compound & symmetry & case & theory & remark & result \\
\hline
Cd3BeS2Se2 & Cmm2 & - & DFT (PBE) & - & mean electron effective mass 0.14 electron masses \\
GeBi2Te4 & - & sheet, +3% biaxial strain in its plane & HSE06@PBE & doubtful & ionization potential 4.99 eV \\